La5Pb3Sb (P63/mcm) was studied in r2SCAN meta-GGA, where its Pb 6p orbital occupancy per atom equals 3.0, its DOS-weighted average of E − EF over occupied Pb 6p states equals -1.41 eV, its Sb 5s orbital occupancy per atom equals 1.4, its DOS-weighted average of E − EF over occupied Sb 5s states equals -8.98 eV, its Sb 5p orbital occupancy per atom equals 3.4 and its DOS-weighted average of E − EF over occupied Sb 5p states equals -2.29 eV.
Within r2SCAN meta-GGA, K3YV2O8 (P-3m1) is found to have an O 2p orbital occupancy per atom of 4.9 and a VBM-referenced center of mass of the occupied O 2p partial DOS of -1.68 eV.